First-principles data

[r²SCAN molecular dynamics] clean Al(110) surface after addition of 2.2 O/nm², recoil ejection of O from the surface, 0.90 nm² slab at 0 K, outermost O with 3 bonds to substrate Al, launched at 9.691 eV along the outward normal, single run: greatest force pulling the O back = 4.73 eV/Å, rise of the O at the greatest force = 1.16 Å, angle of its flight from the normal (as the O comes clear) = 26 degrees, kinetic energy of its lateral motion (as the O comes clear) = 0.25 eV, kinetic energy of the slab (as the O comes clear) = 0.48 eV, largest displacement in the slab (as the O comes clear) = 0.72 Å